Computed values

According to HSE06+D3, AgCaClS (No. 166) has a lowest zone-center optical phonon frequency (negative if imaginary) of 53.33 cm-1. According to GGA-PBEsol, Al₃InN₅Sc (No. 160) (+2.4% [0001] uniaxial strain) (remark: without LO-TO splitting) has a highest Γ-point phonon frequency of 780 cm-1. According to r²SCAN, CuIn3P2Se2 (P-4m2) (remark: without LO-TO splitting) has a highest Γ-point phonon frequency of 329 cm-1. According to GLLB-SC, Sr2CdSe2F2 (P-4m2) has an average electron effective mass of 0.34 m₀. According to PET-MAD-S 1.6 (machine-learned potential), Ba₄InZn (No. 123) (remark: without LO-TO splitting) has a highest Γ-point phonon frequency of 96 cm-1. According to HSE06, Fe₃GaSn₂ (No. 191) has a heat of formation of 0.0 eV atom⁻¹. According to M05-2X, GaO (I4/mmm) has a calculated energy band gap of 6.0 eV. At the GGA-PBEsol level, AuCa₂Cu₃ (No. 8) shows a density of states N(E) averaged over approximately EF ± 0.2 eV of 0.370 states/eV per atom, a Voigt–Reuss–Hill shear modulus of 28.13 GPa, an isotropic Young's modulus in the Voigt–Reuss–Hill (VRH) scheme of 74.65 GPa, a direction-averaged Drude plasma frequency of 4.908 eV, a product of resistivity and electron mean free path, averaged over directions of 14.56 10⁻¹⁶ Ω m² and an isotropic Poisson ratio (VRH) of 0.327.